Computed values

NbS$_2$ (space group R3m), 8 GPa by PET-OMat-S (machine-learned potential) (remark: doubtful: it includes the strain energy of another functional's geometry) -> enthalpy relative to the trigonal prismatic (2H) structure -11.10 meV/atom
1T-MoTe$_2$ (space group P$\bar{3}$m1), 1 GPa by revTPSS (remark: doubtful: it includes the strain energy of another functional's geometry) -> enthalpy relative to the trigonal prismatic (2H) structure 179.7 meV/atom